Simulation summary

- In₃AlN₄ [No. 6]: GFN1-xTB (tight binding) average volume per atom 16 Å³ per atom
- Li3PS2Se2 [P21]: DFT-PBE formation enthalpy -0.8 eV/atom
- HfMoO₅ [No. 6]: DFT-PBE average volume per atom 14 Å³ per atom
- GaAlP2 [R3m]: DFT-r2SCAN average volume per atom 20 Å³ per atom
- TiPdSi [No. 216]: DFT-PBEsol B0 159 GPa
- La₄N₂O₃ [No. 187], under an applied pressure of 3 GPa: DFT-PBE a-axis length 7.258 Å, lattice constant c 3.533 Å, density 6.508 g/cc, nearest-neighbor distance averaged over all atoms 2.431 Å, shortest center-to-vertex distance in the N coordination polyhedron 2.690 Å, maximum distance from N to its first-shell neighbors 2.792 Å
- Pt₂Ni₂GeSi₃ [No. 6], -1.5% [100] uniaxial strain: PET-OMat-S (machine-learned potential) average volume per atom 14 Å³ per atom
- Nb₂AsP [No. 7]: DFT-PBEsol shortest center-to-vertex distance in the As coordination polyhedron 2.562 Å, maximum distance from As to its first-shell neighbors 2.627 Å